Within r2SCAN with half a core hole, an O atom (neighbours Ga at 1.79 Å (which has 4 O), Zn at 1.90 Å (4 O), In at 2.15 Å (6 O)) in amorphous phase of InGaZnO4 (3 K/ps quench) (pristine structure from quench run 5, 1 eV line broadening, absolute energy scale set by the measured peak of ZnO) (remark: such values missed their lab check; a learned potential made the glass) is found to have an onset of the O K-edge absorption (where the cross-section reaches 0.25 Mb) of 532.31 eV, a centroid of the O K-edge absorption (over 528 to 548 eV) of 538.67 eV, a peak energy of the O K-edge absorption (1st of 2 peaks) of 534.7 eV and a peak energy of the O K-edge absorption (2nd of 2 peaks) of 537.2 eV.